Computed values

Within r²SCAN, interstitial Ga in a-Si:H with 10 at.% H (q = +1, EF = Eg/2 above the VBM, average of the lowest-energy sites of all cells) (remark: not checked against measurements; a learned potential made the glass) is found to have a solution energy (against bulk Ga) of 0.05 eV and a solution energy (against a free Ga atom) of -2.79 eV. an extra Zn atom in borosilicate glass with four B to 15 Si (in the 0 charge state, mean over the most stable site of each cell) was studied in PBEsol on r²SCAN geometries (remark: not checked against measurements; the glass is a bond-switching model), where its solution energy (against bulk Zn) equals 1.51 eV and its solution energy (against a free Zn atom) equals -0.08 eV. Within rev-vdW-DF2 on r²SCAN+rVV10 geometries, one NH3 molecule in a-SiN:H ([H] = 20 at.%, cell composition Si44N62H26) (lowest-energy site in one cell, centered 2.24 Å from the nearest atom of the pristine glass, shortest contact N–Si 1.83 Å) (remark: not checked against measurements; the glass is a bond-switching model; bonds of the glass change; for the intact gas, which may also react with the glass) is found to have a solution energy (from the free gas, negative if bound) of -1.07 eV. Within PBEsol on r²SCAN geometries, a Cu-for-B substitution in hexagonal TiB2 (P6/mmm) (chemical potentials bounded by the elemental phases or spontaneous vacancy formation, competing compounds not considered) (remark: not checked against measurements; may not be converged with the cell's size) is found to have a solution energy (Ti-rich, Cu from bulk Cu) of 1.93 eV and a solution energy (B-rich, Cu from bulk Cu) of 3.63 eV. Within RPBE on r²SCAN geometries, an Ir substitutional in cubic Rh (Fm-3m) (remark: not checked against measurements) is found to have a solution energy (against bulk Ir) of -0.07 eV. Within r²SCAN+rVV10 on rescaled r²SCAN geometries, the bound F–vacancy pair, with the vacancy on the O site, in tetragonal IrO2 (P42/mnm) (F neighbouring 3 Ir and 1 O, vacancy creation included, F from HF precursor giving off H2, O removed to its elemental phase) (remark: not checked against measurements) is found to have a solution energy (without zero-point energy) of 2.92 eV and a solution energy (with zero-point energy from r2SCAN) of 2.88 eV. One Cl2 molecule in amorphous phosphosilicate with a 1:8 phosphorus-to-silicon atom ratio (represented by Si32P4O74) (lowest-energy site in one cell, centered 2.89 Å from the nearest atom of the pristine glass, shortest contact Cl–O 3.06 Å) was studied in rev-vdW-DF2 on r²SCAN+rVV10 geometries (remark: not checked against measurements; the glass is a bond-switching model), where its solution energy (from the free gas, negative if bound) equals -0.32 eV. an added Cs atom in organosilicate glass (SiCOH), methyl-to-silicon ratio 2:3 (q = +1, EF = Eg/2 above the VBM, average of the lowest-energy sites of all cells) was studied in r²SCAN (remark: not checked against measurements; the glass is a bond-switching model), where its solution energy (against bulk Cs) equals -2.17 eV and its solution energy (against a free Cs atom) equals -2.84 eV. Within PBEsol on r²SCAN geometries, a Co interstitial defect in trigonal Ta2C (P-3m1) (remark: not checked against measurements) is found to have a solution energy (against bulk Co) of 3.70 eV. an extra Cu atom in amorphous SrTiO3 (charge +2, Fermi level at mid-gap, mean over cells' lowest sites) was studied in HSE06 on r²SCAN geometries (remark: not checked against measurements; a learned potential made the glass), where its solution energy (against a free Cu atom) equals -2.73 eV. A Pt-for-Si substitution in hexagonal TaSi2 (P6222) was studied in r²SCAN (remark: not checked against measurements), where its solution energy (against bulk Pt and bulk Si) equals 0.46 eV. Within PBEsol on r²SCAN geometries, Cu on Si's site in CoSi2 (Fm-3m) (remark: not checked against measurements) is found to have a solution energy (against bulk Cu and bulk Si) of 1.77 eV. One H2 molecule in amorphous Al3O3N (at one cell's lowest site, centred 2.21 Å from the nearest atom of the undisturbed glass, closest contact H to O 2.04 Å) was studied in PBE0-D3(BJ) on r²SCAN+rVV10 geometries (remark: not checked against measurements; a learned potential made the glass; for the intact gas, which may also react with the glass), where its solution energy (from the free gas, negative if bound) equals 0.48 eV. One Xe atom in non-crystalline SiOCN with 11 atom % H (represented by Si40O40N18C10H14) (lowest-energy site in one cell, centered 3.18 Å from the nearest atom of the pristine glass, shortest contact Xe–H 3.20 Å) was studied in r²SCAN+rVV10 (remark: not checked against measurements; the glass is a bond-switching model), where its solution energy (from the free gas, negative if bound) equals -0.45 eV and its zero-point correction to the solution energy equals 0.01 eV. One triplet O2 molecule in amorphous hydrogenated silicon carbonitride (a-SiCN:H) containing 39 at.% hydrogen (Si36N22C28H54 model) (lowest-energy site in one cell, centered 2.69 Å from the nearest atom of the pristine glass, shortest contact O–H 2.53 Å) was studied in PBE0-D3(BJ) on r²SCAN+rVV10 geometries (remark: not checked against measurements; the glass is a bond-switching model; the search can miss sites where the gas takes an electron or reacts), where its solution energy (from the free gas, negative if bound) equals -0.20 eV. Within RPBE on rescaled r²SCAN geometries, a H interstitial defect in hexagonal NbN (P-6m2) (energetically preferred site, H with 3 Nb and 6 N neighbors, referenced to H2 gas) (remark: not checked against measurements) is found to have a solution energy (without zero-point energy) of 0.84 eV and a solution energy (with zero-point energy from r2SCAN) of 1.00 eV. Pt on Zr's site in ZrN (Fm-3m) was studied in RPBE on r²SCAN geometries (remark: not checked against measurements), where its solution energy (against bulk Pt and bulk Zr) equals 5.04 eV. Within r²SCAN, a Ti-for-Ta substitution in trigonal Ta2N (P-31m) (remark: not checked against measurements) is found to have a solution energy (against bulk Ti and bulk Ta) of -0.93 eV. One CH4 molecule in a-SiC:H (42 at.% H, Si40C44H60) (at the minimum-energy site of one simulation cell, centre 2.2 Å from the closest atom of the guest-free glass, closest contact H···H = 1.89 Å) was studied in r²SCAN on r²SCAN+rVV10 geometries (remark: not checked against measurements; the glass is a bond-switching model), where its solution energy (from the free gas, negative if bound) equals 0.38 eV. an extra Mg atom in organosilicate low-k glass (SiCOH) with one methyl group bonded to each Si (q = +2, EF = Eg/2 above the VBM, average of the lowest-energy sites of all cells) was studied in r²SCAN+rVV10 on r²SCAN geometries (remark: not checked against measurements; the glass is a bond-switching model), where its solution energy (against bulk Mg) equals 0.65 eV and its solution energy (against a free Mg atom) equals -1.17 eV. Within r²SCAN, a Ru-for-Ta substitution in tetragonal TaTiN2 (I41/amd) (alloy with ordered site occupancies) (remark: not checked against measurements) is found to have a solution energy (against bulk Ru and bulk Ta) of 2.77 eV. Within RPBE on r²SCAN geometries, an extra Na atom in amorphous Ta50Si20N30 (relaxed from the largest voids, mean over sites) (remark: not checked against measurements; a learned potential made the glass) is found to have a solution energy (against bulk Na) of 1.25 eV. One N2 molecule in a-ZrO2 (lowest-energy site in one cell, centered 2.06 Å from the nearest atom of the pristine glass, shortest contact N–O 2.41 Å) was studied in rev-vdW-DF2 on r²SCAN+rVV10 geometries (remark: not checked against measurements; a learned potential made the glass; bonds of the glass change; for the intact gas, which may also react with the glass), where its solution energy (from the free gas, negative if bound) equals 1.16 eV. Within r²SCAN, an Au-for-Ta substitution in cubic TaC (Fm-3m) (remark: not checked against measurements) is found to have a solution energy (against bulk Au and bulk Ta) of 6.88 eV. The bound C–vacancy pair, with the vacancy on the Au site, in cubic Al2Au (Fm-3m) (C–Al coordination number 6, E_f(V_Au) included, reference states: diamond and elemental Au) was studied in RPBE on rescaled r²SCAN geometries (remark: not checked against measurements), where its solution energy (without zero-point energy) equals 3.58 eV. Within r²SCAN+rVV10, one Xe atom in glassy SiO2 of low density (lowest-energy site in one cell, centered 3.75 Å from the nearest atom of the pristine glass, shortest contact Xe–O 3.76 Å) (remark: not checked against measurements; the glass is a bond-switching model) is found to have a solution energy (from the free gas, negative if bound) of -0.32 eV and a zero-point correction to the solution energy of 0.00 eV. Within rev-vdW-DF2 on r²SCAN+rVV10 geometries, one N2 molecule in carbon-doped oxide (SiCOH) with one CH3 per Si (amorphous Si22C22O33H66 model) (lowest-energy site in one cell, centered 2.39 Å from the nearest atom of the pristine glass, shortest contact N–H 2.76 Å) (remark: not checked against measurements; the glass is a bond-switching model) is found to have a solution energy (from the free gas, negative if bound) of -0.19 eV. Within r²SCAN, an Ag-for-Ti substitution in orthorhombic TiSi2 (Fddd) (chemical potentials bounded by the elemental phases or spontaneous vacancy formation, competing compounds not considered) (remark: not checked against measurements) is found to have a solution energy (Ti-rich, Ag from bulk Ag) of 3.72 eV and a solution energy (Si-rich, Ag from bulk Ag) of 2.13 eV. an extra In atom in H-free amorphous silicon oxycarbide with 9% C (q = +1, EF = Eg/2 above the VBM, average of the lowest-energy sites of all cells) was studied in PBEsol on r²SCAN geometries (remark: not checked against measurements; the glass is a bond-switching model), where its solution energy (against bulk In) equals 0.54 eV and its solution energy (against a free In atom) equals -2.18 eV. Interstitial F in Al3Sc (Pm-3m) (most stable site, F taken from F2 gas) was studied in r²SCAN+rVV10 on rescaled r²SCAN geometries (remark: not checked against measurements), where its solution energy (without zero-point energy) equals -2.16 eV and its solution energy (with zero-point energy from r2SCAN) equals -2.15 eV. Within PBE0-D3(BJ) on r²SCAN+rVV10 geometries, one N2 molecule in H-free amorphous silicon oxycarbide with 9 at.% C (Si42C10O64 model) (lowest-energy site in one cell, centered 3.26 Å from the nearest atom of the pristine glass, shortest contact N–O 3.16 Å) (remark: not checked against measurements; the glass is a bond-switching model; for the intact gas, which may also react with the glass) is found to have a solution energy (from the free gas, negative if bound) of -0.32 eV. Within optB86b-vdW on r²SCAN geometries, a Ni-for-Mo substitution in tetragonal MoSi2 (I4/mmm) (chemical potentials bounded by the elemental phases or spontaneous vacancy formation, competing compounds not considered) (remark: not checked against measurements; may not be converged with the cell's size) is found to have a solution energy (Mo-rich, Ni from bulk Ni) of 2.07 eV and a solution energy (Si-rich, Ni from bulk Ni) of 0.69 eV.